Calculated properties

Q: What does SevenNet-0 (machine-learned potential) give for Ga2AlNP2 [No. 156]?
A: The heat of formation is -0.33 eV atom⁻¹.

Task: estimate the LDA result for TaV3Co4Si4 [No. 6] (remark: doubtful: it includes the strain energy of another functional's geometry).
Answer: heat of formation -0.70 eV atom⁻¹

Q: What does r2SCAN-L give for MoPdGe2Si2 [R-3m] (remark: doubtful: it includes the strain energy of another functional's geometry)?
A: The heat of formation is 0.14 eV atom⁻¹.

Q: What does WC give for Pb3LaSe4 [No. 65] (remark: doubtful: it includes the strain energy of another functional's geometry)?
A: The heat of formation is -0.92 eV atom⁻¹.

Q: What does MACE-MPA-0 (machine-learned potential) give for FeNi3Si2 [No. 187]?
A: The heat of formation is -0.40 eV atom⁻¹.

Q: What does PBEsol give for BaAu2 [No. 191]?
A: The heat of formation is -0.69 eV atom⁻¹.

Task: estimate the PBEsol result for Cd3STe2 [Imm2].
Answer: heat of formation -0.44 eV atom⁻¹

Q: What does LDA give for CrRh2 [Pnma] (remark: doubtful: it includes the strain energy of another functional's geometry)?
A: The heat of formation is -0.12 eV atom⁻¹.

Task: estimate the PBEsol result for La2YBiSb [No. 26].
Answer: heat of formation -0.97 eV atom⁻¹

Q: What does HSE06 give for LaOs2Hg2C [No. 123]?
A: The heat of formation is 0.11 eV atom⁻¹.

Task: estimate the PET-OMAD-S (machine-learned potential) result for Cd3SeTe2 [No. 164].
Answer: heat of formation -0.32 eV atom⁻¹

Task: estimate the HSE06 result for Rh4Ir [No. 166].
Answer: heat of formation -0.01 eV atom⁻¹

Task: estimate the r²SCAN result for Fe2Si8As3P5 [No. 1] (P1 site ordering, fraction of unlike pairs = 58%).
Answer: heat of formation -0.19 eV atom⁻¹

Task: estimate the HSE06 result for WPdNi2Ge2 [No. 99].
Answer: heat of formation -0.17 eV atom⁻¹

Q: What does r²SCAN give for Mn2SbBi [R-3m]?
A: The heat of formation is -0.08 eV atom⁻¹.

Task: estimate the SCAN+rVV10 result for TiSn2 [No. 70] (remark: doubtful: it includes the strain energy of another functional's geometry).
Answer: heat of formation -0.29 eV atom⁻¹

Q: What does PBEsol give for Sn8Bi2AsP3 [No. 6]?
A: The heat of formation is -0.02 eV atom⁻¹.

Q: What does PBEsol give for Cd3S2Te [Cm] (P1 order) (remark: doubtful: it relaxed to a cell whose proportions differ from the given one's by over 8%)?
A: The heat of formation is -0.51 eV atom⁻¹.

Q: What does optB88-vdW give for NaAlSiSe4 [No. 82]?
A: The heat of formation is -0.82 eV atom⁻¹.

Task: estimate the MS2 result for W5Rh [No. 123] (remark: doubtful: it includes the strain energy of another functional's geometry).
Answer: heat of formation 0.15 eV atom⁻¹

Q: What does r²SCAN give for HgBe2SeTe2 [C222]?
A: The heat of formation is -0.20 eV atom⁻¹.

Task: estimate the OFR2 result for Co3Ni [No. 166] (remark: doubtful: it includes the strain energy of another functional's geometry).
Answer: heat of formation 0.01 eV atom⁻¹

Q: What does LAK give for CrCd3 [No. 221] (remark: not the ground state)?
A: The heat of formation is 0.17 eV atom⁻¹.

Task: estimate the r2SCAN+D3(BJ) result for C6H12As2O8 [No. 2].
Answer: heat of formation -0.62 eV atom⁻¹

Q: What does HSE06 give for Pb2SeS3 [No. 65]?
A: The heat of formation is -0.31 eV atom⁻¹.

Q: What does rev-vdW-DF2 give for BaTiP2 [R-3m] (remark: doubtful: it includes the strain energy of another functional's geometry)?
A: The heat of formation is -0.99 eV atom⁻¹.

Q: What does MS-B86bl give for HfTaZr2Ge2 [No. 99]?
A: The heat of formation is -0.43 eV atom⁻¹.

In the lab, SnAu (hexagonal, P63/mmc) shows a formation enthalpy of -0.158 eV/atom (298 K).
Task: estimate the OFR2 result for SnAu [No. 221].
Answer: heat of formation 0.03 eV atom⁻¹

Q: What does PBEsol give for InAl5P2Sb4 [Cm]?
A: The heat of formation is -0.17 eV atom⁻¹.

Task: estimate the vdW-DF3-opt1 result for WOs2Ga [No. 123] (remark: doubtful: it includes the strain energy of another functional's geometry).
Answer: heat of formation 0.03 eV atom⁻¹

Q: What does rev-vdW-DF2 give for Sn4S3Se [Amm2]?
A: The heat of formation is -0.55 eV atom⁻¹.

Task: estimate the MACE-MPA-0 (machine-learned potential) result for W2Ru6SiGe3 [No. 107].
Answer: heat of formation -0.23 eV atom⁻¹